Task: estimate the SevenNet-0+D3(BJ) (machine-learned potential) result for Be3HgS3Se in P3m1.
Answer: enthalpy of formation -0.70 eV per atom

Task: estimate the PET-OMat-S (machine-learned potential) result for Y5Si in C2/m.
Answer: enthalpy of formation -0.12 eV per atom

Q: What does r2SCAN give for BaAu2Ge2 in I4/mmm?
A: The N(E) within ~0.2 eV of EF is 0.355 states/eV per atom, the Drude ħω_p (rms average over x, y and z) is 5.228 eV, the intraband plasma energy for polarisation parallel to the basal plane is 4.974 eV, the intraband plasma frequency ωp (E ∥ c) is 5.702 eV, the directionally averaged resistivity–mean free path product is 15.25 10⁻¹⁶ Ω m² and the ρ0λ within the basal plane is 16.13 10⁻¹⁶ Ω m².

Q: What does HSEsol give for Ce2Mn2SiGe in P4mm?
A: The calculated electronic band gap is 0.00 eV.

Task: estimate the PET-MAD-S 1.6 (machine-learned potential) result for Sn9Si in R3m.
Answer: average volume per atom 33.9 Å³ per atom

Task: estimate the PBEsol result for SrPbHf2O6 in Imm2 (-2% axial strain in the [001] direction).
Answer: strain energy per atom 3.951 meV per atom and stress along the uniaxial loading direction (positive for tension) -4.619 GPa

Task: estimate the BEEF-vdW result for LiZrRhSi in F-43m.
Answer: bulk elastic modulus 145 GPa

Task: estimate the r2SCAN result for Si3GeC6 in Cm (+1.5% biaxial (100) strain at constant perpendicular cell length) (remark: without LO-TO splitting).
Answer: highest phonon wavenumber at q = 0 (without LO–TO splitting) 945 cm⁻¹

Task: estimate the r2SCAN result for LiCu6Ge in P-6m2 (lattice fixed to that of PdCu6Ge).
Answer: phonon-limited in-plane resistivity ρab at 300 K 13.20 μΩ cm, 300 K lattice-scattering resistivity along c 7.880 μΩ cm, electron-phonon mass enhancement parameter λ 0.365 and electron mean free path at 300 K 11.79 nm

Q: What does WC give for B2 CoHf in Pm-3m?
A: The N(E) within ~0.4 eV of EF is 0.920 states/eV per atom, the spin polarization near EF is -1.74 % and the highest spin magnetic moment among all atomic sites is 0.915 Bohr magnetons.

Task: estimate the r2SCAN result for ZnIn3BiTe4 in P1 (remark: without LO-TO splitting).
Answer: highest phonon wavenumber at q = 0 (without LO–TO splitting) 180 cm⁻¹

Q: What does GFN1-xTB (tight binding) give for In2Ga2AlP5 in Imm2?
A: The average volume per atom is 23.4 Å³ per atom.